First-principles data

Al1 N1, substitutional Ga impurity at the Al site neighboring a substitutional Si impurity at the Al site, minimum-energy configuration at every charge state / HSE06 (remark: not checked against measurements) / ΔE_f (q = -1, E_F = E_VBM) at a hydrostatic volume change ΔV/V_0 = -1.5% 119 meV / ΔE_f (q = -1, E_F = E_VBM) at a hydrostatic volume change ΔV/V_0 = +1.5% -125 meV / strain-induced shift in formation energy under -2% in-plane biaxial strain on (001), q = -1, E_F = E_VBM 190 meV / strain-induced shift in formation energy under +2% in-plane biaxial strain on (001), q = -1, E_F = E_VBM -277 meV / change in defect formation energy at -1% strain under uniaxial stress along [100] for charge state -1, most favorable orientation, Fermi level at the VBM 35 meV / change in defect formation energy at +1% strain under uniaxial stress along [100] for charge state -1, most favorable orientation, Fermi level at the VBM -52 meV
cubic diamond (Fd-3m) with 0.781% substitution of C by Ge (dopant density 1.4×10²¹ cm⁻³), periodically repeated neutral dopants, lattice constants fixed at the undoped r2SCAN values, no SOC / TASK on r2SCAN geometries (remark: not checked against measurements) / host-core-aligned shift of the valence band maximum (VBM) with doping 0.123 eV / band-unfolding weight of the VBM state 93 % / Ge-projected weight of the valence-band edge 3.6 % / CBM shift upon doping, with host-core alignment -0.001 eV / Bloch spectral weight of the CB edge 98 % / proportion of the CBM wavefunction residing on Ge 2.1 %